- monoclinic ZrO2 (P21/c), +3% biaxial strain in the (001) plane: BLYP (remark: doubtful) direction-averaged hole mass mh (harmonic mean) 2.622 m_e
- cesium hexafluoroniobate(V) (CsNbF6) (R-3), uniaxially strained by -1.5% along [0001], zero transverse strain: GW (G0W0 from PBE) calculated smallest valence-to-conduction band gap at the same k-point 9.711 eV
- Sc2Ge2Te5 (P-3m1): DFT (LDA) direction-averaged hole mass mh (harmonic mean) 0.811 m_e, arithmetic mean of the Voigt and Reuss shear moduli 24.97 GPa, Young's modulus E in the Hill approximation 62.18 GPa, single-crystal elastic constant C11 88.87 GPa, single-crystal elastic constant C12 22.08 GPa
- Zr3Si3N8 (R3): TPSS direction-averaged hole mass mh (harmonic mean) 1.555 m_e
- HfTi3O8 (Cmmm): SevenNet-l3i5 (machine-learned potential) volume 11.2 Å^3/atom
- Sc2Zn2CP2 (P-6m2), -2.4% (0001) biaxial strain: DFT-PBE DOS at the Fermi level 0.188 states/eV per atom, strain energy per atom 14.94 meV/atom, average in-plane stress (σxx + σyy)/2 (tensile > 0) -6.041 GPa
- BaSnSO6 (F-43m): DFT-PBEsol volume 12.2 Å^3/atom
- RuTaO4 (Cmmm), at 15 GPa: DFT-PBEsol calculated band gap 0.00 eV
- In2Ag3Ge2 (indium silver germanide) (C2/m): PET-OMat-S (machine-learned potential) (remark: doubtful) lowest zone-center optical phonon frequency (negative if imaginary) 20.87 cm^-1
- CuAu-ordered Ga0.5Al0.5N: GW (G0W0 from PBE) calculated smallest valence-to-conduction band gap at the same k-point 4.310 eV
- zinc-blende GaN (F-43m): GW (G0W0 from PBE) calculated band gap 2.43 eV [lab value: band gap = 3.3 eV (cubic)]
- Sr3Hf2ZrO9 (strontium hafnium zirconium oxide) (P4/mmm): DFT-r2SCAN electron effective mass m* 0.53 m_e